First-principles data

When a 4-layer stack of MoS2 in AbA CaC AbA BaB stacking (sites lettered from the bottom, anions in capitals) is calculated with rev-vdW-DF2 (remark: not checked against measurements), the lattice constant set equal to that of the freestanding monolayer is 3.163 Å, the interlayer binding energy per interface is 22.69 meV Å⁻², the electrostatic potential jump from the vacuum below to the vacuum above is -0.2 mV and the out-of-plane 2D polarization (positive upward) is -0.002 pC/m.
When a 5-layer stack of WSe2 in AbA CaC BcB AbA BaB stacking (sites lettered from the bottom, anions in capitals) is calculated with DFT-LDA (remark: not checked against measurements), the lattice constant set equal to that of the freestanding monolayer is 3.252 Å, the electrostatic potential jump from the vacuum below to the vacuum above is 197.4 mV and the out-of-plane 2D polarization (positive upward) is 1.748 pC/m.
We ran rev-vdW-DF2 on a vdW trilayer of MoSe2 (AbA, bottom), MoSe2 (CaC, middle) and WSe2 (AcA, top) (sites lettered from the bottom, anions in capitals, strained to a common lattice) (remark: not checked against measurements) and found that its lattice parameter is 3.296 Å, its interlayer binding energy per interface is 22.82 meV Å⁻², its electrostatic potential jump from the vacuum below to the vacuum above is 94.9 mV and its out-of-plane 2D polarization (positive upward) is 0.840 pC/m.
We ran rev-vdW-DF2 on a stack of α-In2Se3-type In2S3 (fourfold side up), α-In2Se3-type In2S3 (fourfold side down) and α-In2Se3-type In2S3 (fourfold side up) (bottom to top) in AcBbA BcCaB CbAaC stacking (sites lettered from the bottom, anions in capitals) (remark: not checked against measurements) and found that its lattice constant set equal to that of the freestanding monolayer is 3.891 Å, its interlayer binding energy per interface is 16.19 meV Å⁻², its electrostatic potential jump from the vacuum below to the vacuum above is 1458.4 mV and its out-of-plane 2D polarization (positive upward) is 12.913 pC/m.
When a 4-layer stack of BN in Ab Ca Ab Bc stacking (sites lettered from the bottom, anions in capitals) is calculated with DFT-LDA (remark: not checked against measurements), the lattice constant set equal to that of the freestanding monolayer is 2.489 Å, the electrostatic potential jump from the vacuum below to the vacuum above is 147.3 mV and the out-of-plane 2D polarization (positive upward) is 1.304 pC/m.
We ran DFT-LDA on a parallel H-MoTe2 homobilayer along the lateral displacement pathway from AbA BcB to AbA CaC (under a vertical pressure of 8 GPa, sites lettered from the bottom, anions in capitals) (remark: not checked against measurements) and found that its lattice constant set equal to that of the freestanding monolayer is 3.465 Å, its change in the electrostatic potential offset (upper vacuum plateau minus lower) is 275.9 mV, its 2D switchable OOP polarization (half the absolute change in dipole moment per area) is 1.222 pC/m, its interlayer sliding barrier is 104.22 meV per unit cell, its E_barrier/A for interlayer sliding is 10.025 meV Å⁻² and its maximum interlayer shear stress is 2500 MPa.
When a 4-layer WS2 slab with the stacking sequence AbA BcB CbC AcA (sites lettered from the bottom, anions in capitals) is calculated with DFT-LDA (remark: not checked against measurements), the lattice constant set equal to that of the freestanding monolayer is 3.131 Å, the electrostatic potential jump from the vacuum below to the vacuum above is 0.0 mV and the out-of-plane 2D polarization (positive upward) is 0.000 pC/m.
We ran rev-vdW-DF2 on an antiparallel bilayer of WSi2N4 on MoSi2N4 sliding from AbBcBbA BaAcAaB to AbBcBbA CbBaBbC stacking (sites lettered from the bottom, anions in capitals, strained to a common lattice) (remark: not checked against measurements) and found that its lattice parameter is 2.906 Å, its change in the electrostatic potential offset (upper vacuum plateau minus lower) is 0.5 mV and its 2D switchable OOP polarization (half the absolute change in dipole moment per area) is 0.002 pC/m.
We ran r2SCAN+rVV10 on a bilayer of WSSe (S-W-Se from the bottom) on MoSSe (S-Mo-Se from the bottom) sliding from AbA BaB to AbA CbC stacking (sites lettered from the bottom, anions in capitals, strained to a common lattice) (remark: not checked against measurements) and found that its lattice parameter is 3.236 Å, its biaxial strain of the MoSSe (S-Mo-Se from the bottom) layer is 0.02 %, its magnitude of the electrostatic potential step across a lone MoSSe layer on this lattice is 0.741 V, its biaxial strain of the WSSe (S-W-Se from the bottom) layer is -0.02 %, its magnitude of the electrostatic potential step across a lone WSSe layer on this lattice is 0.716 V and its change in the electrostatic potential offset (upper vacuum plateau minus lower) is -15.9 mV.
When an α-In2Se3-type monolayer of Ga2Se3 (relaxed from a polar start, fourfold metal below and sixfold above) is calculated with r²SCAN (remark: not checked against measurements), the lattice parameter is 3.793 Å, the thickness between the outermost atomic planes is 6.28 Å, the height of the middle anion above the metals' mean is 0.362 Å, the out-of-plane 2D polarization (positive upward) is -11.20 pC/m and the electrostatic potential difference (top vacuum minus bottom vacuum) is -1.265 V.
We ran DFT-LDA on a 5-layer stack of GaS in AbbA CaaC AbbA CaaC AbbA stacking (sites lettered from the bottom, anions in capitals) (remark: not checked against measurements) and found that its lattice constant set equal to that of the freestanding monolayer is 3.532 Å, its electrostatic potential jump from the vacuum below to the vacuum above is 0.0 mV and its out-of-plane 2D polarization (positive upward) is 0.000 pC/m.
We ran rev-vdW-DF2 on parallel-stacked bilayer InSe switched from AbbA BccB to AbbA CaaC by interlayer sliding (at +2% biaxial strain, sites lettered from the bottom, anions in capitals) (remark: not checked against measurements) and found that its in-plane lattice parameter a constrained to the monolayer value with the stated strain applied is 4.115 Å, its change in the electrostatic potential offset (upper vacuum plateau minus lower) is -6.9 mV, its 2D switchable OOP polarization (half the absolute change in dipole moment per area) is 0.031 pC/m, its monolayer C11^2D is 45.7 N/m and its monolayer C12^2D is 10.5 N/m.
When a stack of MoS2, MoS2 and WS2 (bottom to top) in AbA BcB AbA stacking (sites lettered from the bottom, anions in capitals, strained to a common lattice) is calculated with optB86b-vdW (remark: not checked against measurements), the lattice parameter is 3.164 Å, the interlayer binding energy per interface is 25.19 meV Å⁻², the electrostatic potential jump from the vacuum below to the vacuum above is 33.9 mV and the out-of-plane 2D polarization (positive upward) is 0.300 pC/m.
When a stack of α-In2Se3 (fourfold side up), α-In2Se3 (fourfold side down) and α-In2Se3 (fourfold side down) (bottom to top) in AcBbA BcCaB CaAbC stacking (sites lettered from the bottom, anions in capitals) is calculated with r2SCAN+rVV10 (remark: not checked against measurements), the lattice constant set equal to that of the freestanding monolayer is 4.028 Å and the magnitude of the electrostatic potential step across a lone α-In2Se3 layer on this lattice is 1.364 V.
We ran DFT-LDA on a single layer of Ga2S3 adopting an α-In2Se3-type lattice (relaxed from a polar start, fourfold metal below and sixfold above) (remark: not checked against measurements) and found that its lattice parameter is 3.555 Å, its thickness between the outermost atomic planes is 5.88 Å, its height of the middle anion above the metals' mean is 0.335 Å, its out-of-plane 2D polarization (positive upward) is -13.41 pC/m and its electrostatic potential difference (top vacuum minus bottom vacuum) is -1.515 V.
We ran DFT-LDA on a bilayer of MoSSe (Se-Mo-S from the bottom) on WSe2 sliding from AbA BcB to AbA CaC stacking (sites lettered from the bottom, anions in capitals, strained to a common lattice) (remark: not checked against measurements) and found that its lattice parameter is 3.216 Å, its change in the electrostatic potential offset (upper vacuum plateau minus lower) is 117.3 mV, its 2D switchable OOP polarization (half the absolute change in dipole moment per area) is 0.519 pC/m, its sliding barrier (out of AbA BcB stacking) is 18.40 meV per unit cell, its sliding barrier per area (out of AbA BcB stacking) is 2.054 meV/Å² and its sliding energy barrier from AbA CaC stacking is 17.85 meV per unit cell.
We ran r2SCAN+rVV10 on a stack of two antiparallel PtS2 monolayers slipping from the AbC AcB to the AbC BaC stacking sequence (under a vertical pressure of 1 GPa, sites lettered from the bottom, anions in capitals) (remark: not checked against measurements) and found that its lattice constant set equal to that of the freestanding monolayer is 3.527 Å, its change in the electrostatic potential offset (upper vacuum plateau minus lower) is -235.4 mV, its 2D switchable OOP polarization (half the absolute change in dipole moment per area) is 1.042 pC/m, its interlayer sliding barrier is 31.32 meV per unit cell, its E_barrier/A for interlayer sliding is 2.906 meV Å⁻² and its maximum interlayer shear stress is 720 MPa.